Calculated properties

Formula & Space group & Method & Lowest direct quasiparticle bandgap at the QSGW level [eV] & measured \\
\hline
ordered In₀.₅Al₀.₅Sb & P4̄m2, tetragonal & QSGW & 1.55 & - \\
Ca2SnO4 & Pbam & QSGW & 6.56 & band gap 5.05 eV \\